First-principles data

Nb6TaZn intermetallic in I4/mmm / WC / theoretical band gap: 0.00 eV
yttrium nickel cadmium silicide (YNiCdSi2) in I-4m2, at the lattice parameters of YNiZnSi2 / HSE06 / theoretical band gap: 0.00 eV
ZrHf2S4Te2 in P3m1, under 1 GPa / HSE03 / theoretical band gap: 0.00 eV
AgLaCuGa2 intermetallic in I-4m2 / HSE06 / theoretical band gap: 0.00 eV